hydrogen-covered 2×1 silicon (001) surface, band of the bend of SiH bonded to B and two Si (mixed with the rock of BH2 bonded to two Si; the higher in wavenumber of 2 such; one mode per cell) at the reacting site after the step BH3(g) + H* → BH2* + H2(g) (at a surface Si atom), 2.4 nm² per periodic cell by rev-vdW-DF2 (remark: not checked against measurements; the product may have lower forms) -> surface-normal component of the infrared intensity per cell 0.0 km/mol